formula  system  functional  remark  result
initially clean MgO(100) with 8.5 adsorbed HF molecules per nm²  1.41 nm² cell  rev-vdW-DF2//r2SCAN+rVV10  a rebuilt layer, which a real surface needn't reach  shift of the vacuum level from the unmodified surface, relative to the potential deep in the slab -0.05 eV
the gas-phase dissociation Rh(NH3) → Rh + NH3  -  B2GP-PLYP-D3(BJ)//ωB97X-D3(BJ)  not checked against measurements; a ground state's spin is unsure; an atom's spin-orbit lowering may be too small  bond dissociation energy (BDE) at 0 K 0.88 eV